Computed values

Formula, Symmetry, Theory, Calculated band-gap energy [eV]
K4Y3NpSe8, R-3m, hybrid DFT (HSE06), 2.06
Fe5NiSi2, P-4m2, DFT (r2SCAN), 0.00